| Crystal | Space group | Case | Theory | Remark | Result |
|---|---|---|---|---|---|
| OH-terminated amorphous SiO2 (4.1 OH nm⁻²) | - | AlCl3 adsorbed on a full inhibitor layer of (dimethylamino)trimethylsilane (bound by SiMe3(NMe2) + H* → SiC3H9* + C2H7N; 2.8 per nm²), 1.45 nm² cell | transition-state theory on rev-vdW-DF2//r2SCAN+rVV10 | not checked against measurements; one patch of a glass that a learned potential made; the slab has a lower form; with estimated vibrations | Arrhenius activation energy of molecular desorption at 250 °C 0.68 eV; log10(k_des/s⁻¹) for molecular desorption at 150 °C 9.4; log10(k_des/s⁻¹) for molecular desorption at 250 °C 11.0; log10(k_des/s⁻¹) for molecular desorption at 350 °C 12.0 |
| amorphous In-Ga oxide (In:Ga = 3:1) | - | nearest metal to an H on metal at interstitial H (charge -1) | LAK on r2SCAN geometries | such values missed their lab check, which had only other elements; a learned potential made the glass; some sites aren't minima in HSE06; some sites include a lasting rearrangement of the glass; most sites probably have a lower form | ¹¹⁵In C_Q magnitude (mean of 13 In sites) 231 MHz; ¹¹⁵In C_Q magnitude (min. of 13 In sites) 87 MHz; largest ¹¹⁵In NMR quadrupolar coupling magnitude C_Q among 13 sites where the atom in question is indium 526 MHz; spread (1 s.d.) in the absolute value of the nuclear quadrupole coupling constant C_Q of ¹¹⁵In among 13 sites where the atom is indium 111 MHz; size of the quadrupole coupling C_Q of ¹¹⁵In (mean over the 4 sites where it's bonded to 4 O and 1 H) 325 MHz; size of the quadrupole coupling C_Q of ¹¹⁵In (mean over the 8 sites where it's bonded to 5 O and 1 H) 186 MHz |
| regular Si-O bond near the interface of monoclinic HfO2(001) on amorphous SiO2 | - | 0.6 Å into the amorphous SiO2 from interface 1, total charge 0, reaction: Si-O + H2O → Si-OH + H-O | HSE06 + transition-state theory with a kT/h prefactor | one path at one site in one model; the bonds that change differ from those named; not checked against measurements | log10(k_f/s⁻¹) with zero-point energy correction at 125 °C -5.5; log10(k_f/s⁻¹) with zero-point energy correction at 400 °C 2.3; base-10 logarithm of the reverse rate constant (s⁻¹) including zero-point energy at 125 °C -4.6; base-10 logarithm of the reverse rate constant (s⁻¹) including zero-point energy at 400 °C 2.8 |
| Mo_5 on bare Si(100)-p(2×2) with tilted (buckled) dimers | - | - | r2SCAN+rVV10 | this method missed its lab check; reactions weren't searched for, so a lower one may exist | energy of the surface-bond-breaking configuration relative to the lowest-energy intact configuration -0.96 eV |
| removal of one neutral chlorine atom from gaseous SnCl(OH)2⁻ to leave Sn(OH)2⁻ | - | - | ωB97M-V//ωB97X-D3(BJ) | not checked against measurements | D(0 K) 4.76 eV |
| cyclo[CH(CH2CH3)CH2CH2CH2CH2]* → cyclo[C(CH2CH3)CH2CH2CH2CH2]* + H* on CsCl-type RuSi(110) with mixed Ru/Si termination | - | - | RPBE//rev-vdW-DF2 | not checked against measurements | ΔE of reaction with adsorbates at infinite separation 1.02 eV |
| polar o-phase (Pca21) Hf0.5Zr0.5O2 (001) film with 6 layers of metal ions and vacuum on both sides | - | polar axis c, Hf and Zr in alternate planes, 1×2 cell, with 2 × (OH⁻ added on the positive face and H⁺ added on the negative face), doped with 1 Sr for Hf and 1 O vacancy per 53 Å² cell, dopants in the outermost cation layer at the polarization's negative face | one-shot HSE06 on r2SCAN+rVV10 orbitals and geometries | not checked against measurements | dopant formation energy with rock-salt SrO as source and monoclinic HfO2 as sink -1.583 eV per Sr |
| bulk MgF2 crystal | P42/mnm | etch reaction MgF2(s) + 2 HCl(g) → MgCl2(g) + 2 HF(g) | RPBE//r2SCAN+rVV10 | only r2SCAN+rVV10 has a lab check's verdict | energy of the overall reaction per atom removed 2.69 eV |
| breaking of the Si-O bond of Si(OH)2-O by H3PO4 under aqueous conditions in strained SiO2 modeled as the cyclic cluster Si(OH)2O(SiH2O) | - | 3 further explicit waters, etchant at 1 mol/L, associative path | r2SCAN-D4/SMD//B3LYP-D4 | this method missed its lab check; the change with temperature is unreliable | log₁₀(k_TST/s⁻¹) per bond (80 °C, [etchant] = 1 M) 8.6; log₁₀(k_TST/s⁻¹) per bond (160 °C, [etchant] = 1 M) 7.4 |
| Si-terminated PtSi(011) slab (axes b < a < c) carrying adsorbed SiC | - | - | rev-vdW-DF2 | this method missed its lab check | formation energy referenced to gas-phase CH4, SiH4 and H2 2.58 eV |
| reaction Ta((CH3)3CN)(N(CH3)2)3* → Ta((CH3)3CN)(CH3NCH2)(N(CH3)2)2* + H* on Al-terminated Al3Ta(110) precovered with 15.1 H per nm² | - | 1.86 nm² cell | optB88-vdW//rev-vdW-DF2 | the same calculation in rev-vdW-DF2 missed its lab check on clean surfaces' barriers | reaction barrier measured from the adsorbed reactant 1.74 eV; transition-state energy referenced to the vapor-phase reactant 0.39 eV |
| rutile GeO2 | P42/mnm | interstitial Ru, in the lowest form on its migration path | GGA-PBEsol | a rival form or path lies close; not checked against measurements | min eig(P_ij), elastic dipole tensor, q = +2, E_F − E_VBM = 0 (positive for expansion) 17.1 eV; intermediate principal double-force moment of the defect (elastic dipole, positive = expansive), charge +2, Fermi level at the top of the valence band 19.6 eV; P_1 in the +2 charge state for E_F = E_v (elastic dipole principal values ordered P_1 ≥ P_2 ≥ P_3, positive for dilatation of the crystal) 41.0 eV |
| hydroxylated anatase TiO2(001), with 4.7 terminal OH per nm² | - | surface O atom (bonded to H and 2 Ti; 1.1 Å below the adsorbate-free surface's top heavy atom) beside reacted MoF6 (split into F5MoO (with O from the slab, on Ti) and F (on Ti)), coverage 0.78 per nm² | r2SCAN ΔSCF on r2SCAN+rVV10 geometries | its lab check passed, but had no case like this; the real surface's full reconstruction is left out; other products may be lower | oxygen 1s ionisation energy referred to the adsorbate-free surface's vacuum level after calibration against a single measured line 537.20 eV; ΔE_B(O 1s) relative to the substrate line 1.55 eV; O 1s CLS in the initial-state approximation, relative to the substrate peak 0.35 eV; O 1s core-level shift from the substrate line (final-state part only) 1.20 eV |
| atomic P adsorbate on the Ru(0001) slab | - | 1.7 P atoms/nm², most stable site | rev-vdW-DF2 | - | ν_min(P) (lowest of 3 modes, fixed host) 225 cm^-1; intermediate frequency among the three frozen-host vibrational modes of the phosphorus atom 228 cm^-1; highest of the three P normal-mode frequencies in a rigid host 341 cm^-1 |
| aqueous wet-etch step in which water breaks the Ge-H bond of the germanium model cluster GeH(GeH3)2-H | - | no further explicit waters, etchant at 1 mol/L, direct path with no adduct | B3LYP-D4/C-PCM | this method missed its lab check; ωB97M-V's barriers for Ge and SiGe are far above those from measured etch rates | Gibbs free energy at 25 °C of the upper point relative to the lower point (points taken from the ωB97M-V barrier) 217.2 kJ/mol |
| all-amorphous Al2O3-on-SiO2 stack | - | O atom (bonded to 2 Si at 1.61 to 1.62 Å with an angle of 125°; 1.3 Å into the amorphous SiO2 from the interface) in a stack | HSE06 | one small model of the interface | ground-state intrinsic atomic orbital (IAO) charge on the oxygen atom -0.90 e |
| gas-phase formation of RhI(CO)2 and CH3CHCH2 from Rh(CH2CHCH2)(CO)2 and HI by protonolysis | - | - | transition-state theory with Eckart tunneling on ωB97M-V//ωB97X-D3(BJ) | this method missed its lab check on rates | log10(k_∞/k_coll) at 100 °C -7.3; log10(k_∞/k_coll) at 200 °C -6.8; log10(k_∞/k_coll) at 300 °C -6.4; log10(k_∞/k_coll) at 400 °C -6.1 |
| gas-phase reaction Ti(OMe)4 + SiH4 → TiH(OMe)3 + SiH3(OMe) | - | - | CCSD(T)//PBE0-D3(BJ) | not checked against measurements | ΔH_298K for the reaction 62.0 kJ/mol |
| one Pt atom on free-standing pristine monolayer 1H-MoS2, at 4% biaxial tension | - | - | r2SCAN+rVV10 | not checked against measurements; assumes that the spin changes freely | cross-layer diffusion barrier starting at the landing site 1.99 eV |
| NiSi(111) surface reaction SiH2N(C(CH3)(NCH(CH3)2))(CH(CH3)2) → SiHN(C(CH3)(NCH(CH3)2))(CH(CH3)2) + H (Ni/Si termination, all species adsorbed) | - | - | RPBE//rev-vdW-DF2 | not checked against measurements; the surface itself rearranges | ΔE of reaction with adsorbates at infinite separation -0.60 eV |
| Pca2_1 ZrO2:(Gd,Ga) with 3.12% Gd and 3.12% Ga on the cation sublattice and 1.56% charge-compensating V_O on the O sublattice | - | stress-free, one quasi-random Zr30GdGaO63 cell | r2SCAN+rVV10 | - | cell volume normalized per cation site 34.03 Å3; mean polar off-site displacement of the anion sublattice from fluorite 0.257 angstrom |
| cubic scandium dodecaboride | - | - | optB88-vdW//rev-vdW-DF2 | not checked against measurements | formation energy per atom -0.24 eV/atom |
| wz-AlN:Mg,Ta with 25% Mg and 12.5% Ta as percentages of all cation sites | - | (0001) film at -3% biaxial strain, one quasi-random Al30Mg12Ta6N48 cell | r²SCAN | not checked against measurements | lattice parameter a 3.125 angstrom; c lattice parameter 5.190 angstrom |
| hydroxylated monoclinic ZrO2(-111), with 4.5 bridging OH per nm² | - | recoil ejection of OH from the surface, kick along the outward normal to the group OH as a whole, which has 2 O-Zr bonds to the surface and whose O lies 0.39 Å below the highest atom, 1.33 nm² cell at 0 K | r²SCAN | not checked against measurements | frozen-fragment dissociation energy for loss of neutral OH 5.62 eV |
| polar orthorhombic (Pca21) ZrO2 with Sr on 3.12% of the cation sites and compensating vacancies on 1.56% of the O sites | - | (001) film at 0% biaxial strain, one quasi-random Zr31SrO63 cell, lowest unconstrained path found for polarization reversal in 32 formula units | r2SCAN+rVV10 | not checked against measurements | ferroelectric switching barrier 32.0 meV per formula unit |
| the gas-phase dissociation SbCl2(NCO)⁻ → SbCl2 + NCO⁻ | - | - | ωB97M-V//ωB97X-D3(BJ) | not checked against measurements | D(0 K) 1.79 eV |
| low-density non-crystalline InGaZnO4 (mass density 5.24 g/cm³) | - | H atom (neighbours Ga at 1.63 Å (which has 3 O), Zn at 1.84 Å (4 O); nearest O at 2.48 and 2.50 Å) at an O vacancy holding one H (charge -1; as H on metal; the missing O was bonded to 1 In, 1 Ga and 1 Zn; nearest metals In at 1.5 Å, Ga at 1.7 Å, Zn at 1.9 Å, Zn at 3.4 Å and Zn at 3.4 Å) | LAK on r2SCAN geometries | such values missed their lab check, which had only other elements; a learned potential made the glass; metals trap two of the electrons, and in HSE06 such forms are almost never as stable as charge +1 | C_Q(²H) 0.049 MHz; EFG asymmetry parameter η 0.50 |
| O vacancy in the vicinity of the a-SiO2/a-ZrO2 interface | - | 5.4 Å into the amorphous SiO2 from interface 1, total charge 0, reaction: Si-Si + H2 → Si-H + H-Si | RPBE | one path at one site in one model; may include a change elsewhere in the stack; not checked against measurements | E_a,fwd 2.22 eV; reverse barrier 1.90 eV; energy of reaction (final minus initial state) 0.33 eV |
| the reaction Ti(NH3)Cl3* → TiCl3* + NH3* on N/Ti-terminated TiN(100) | - | - | harmonic transition-state theory on RPBE//rev-vdW-DF2 | a lower minimum than the products' lies just after the saddle | 300 °C reverse rate constant per site at unit coverages, log10(k/s⁻¹) 10.3 |
| polar Pca2₁ phase of Hf0.5Zr0.5O2 with 6.25 cat.% Gd and F on 3.12% of anion sites | - | stress-free, one quasi-random Hf15Zr15Gd2O62F2 cell | LDA | not checked against measurements | one third of the trace of the optical dielectric tensor 5.21 |
| lone titanium (Ti) atom on free-standing pristine graphene, lattice stretched 2% in both in-plane directions | - | where it lands | r2SCAN+rVV10 | this method missed its lab check | d_⊥ from the sheet mid-plane 1.83 angstrom |
| the aqueous cleavage of the Hf-O bond of Hf(OH)3-OHf(OH)3 (a cluster model of HfO2) by two HF | - | 3 further explicit waters, etchant at 1 mol/L, its parts already together, an alternative to the lowest path found, a path on which the metal first binds the new group | PBE0-D3(BJ)/SMD//B3LYP-D4 | this method missed its lab check; the metal has fewer neighbors than in many solids, so may react far more easily than its film; the metal may hold too few waters; ωB97M-V's barriers on metals are below measured ones; forms with a further bridge, which can be much lower, were left out | Gibbs free energy barrier at 25 °C (largest rise from the reactants or any preceding minimum) 60.1 kJ/mol |